Calculated properties

| Compound | Space group | Functional | Remark | Energy of formation [eV/atom] |
|---|---|---|---|---|
| AgPtPd2 | P4/mmm | hybrid DFT (HSE06) | doubtful: it includes the strain energy of another functional's geometry | -0.05 |
| TaNb2C3 | P-6m2 | WC | doubtful: it includes the strain energy of another functional's geometry | -0.27 |
| Nb5Ag | Cmmm | MACE-MPA-0 (machine-learned potential) | - | 0.11 |
| CuAlSnS4 | I-4 | DFT-PBEsol | - | -0.63 |
| KCuO | Cmcm | r2SCAN+D3(BJ)-ATM | - | -1.07 |
| AlGa4NPAs3 | Cm | hybrid DFT (HSE06) | - | -0.39 |
| half-Heusler HfIrBi | F-43m | DFT (r2SCAN) | - | -0.70 |
| MgCuP | P4/nmm | PET-MAD-S 1.6 (machine-learned potential) | - | -0.50 |
| ordered Ca2NBr0.5I0.5 | R-3m | DFT (LDA) | - | -1.68 |
| InSb3SeTe5 | R3m | optB88-vdW | doubtful: it includes the strain energy of another functional's geometry | -0.18 |
| Ti2GeN | P63/mmc | r2SCAN+SOC | - | -1.30 |
| YV2Ga2 | I4/mmm | hybrid DFT (HSE06) | - | -0.33 |
| ScCo2BSi | I4mm | r2SCAN+rVV10 | - | -0.65 |
| In3Ga2AlAs6 | C222 | mBEEF | doubtful: it includes the strain energy of another functional's geometry | -0.40 |
| BSiSbN4 | R3 | AM05 | doubtful: it includes the strain energy of another functional's geometry | -0.33 |
| ordered Mg1.5Hg0.5PbS3 | P3m1 | r2SCAN+rVV10 | - | -1.02 |